Q: What does rVV10 give for P substituting for Se (next to 3 Sb) in Ge2Sb4Se3Te5 (Cm) (1 in 9)?
A: The substitutional energy is 0.8 eV.

Q: What does r2SCAN give for a ruthenium-for-rhodium substitution (RuRh) (site 1 of 2) in IrRh3 (I4/mmm, #139) (1 out of 24)?
A: The substitutional energy is 0.1 eV.

Q: What does rVV10 give for As substituting for C in HgCN2 (P21/c) (1 in 8) (remark: doubtful: the cell isn't fully relaxed)?
A: The substitutional energy is 2.7 eV.

Q: What does HSE06+D3(BJ) give for an arsenic-for-selenium substitution (AsSe) (next to 3 Ta) in MoS3SeTa (P3m1, #156) (1 out of 6) (remark: doubtful: it includes the strain energy of another functional's geometry)?
A: The substitutional energy is 1.9 eV.

Task: estimate the optB88-vdW result for Pb substituting for Al in ScInAlN3 (P2/m) (1 in 4) (remark: doubtful: it includes the strain energy of another functional's geometry).
Answer: substitutional energy 5.0 eV

Task: estimate the PBEsol result for Pt substituting for Ag in Ni3AgCu2Sn2 (P-4m2) (1 in 4).
Answer: substitutional energy -1.1 eV

Task: estimate the MS0 result for Sb substituting for Sn in Ni10Sn3 (P63/m) (1 in 6) (remark: doubtful: it includes the strain energy of another functional's geometry).
Answer: substitutional energy 0.0 eV

Task: estimate the BEEF-vdW result for a phosphorus-for-tellurium substitution (PTe) in Bi3Pt2Te (P-3, #147) (1 out of 6).
Answer: substitutional energy 0.6 eV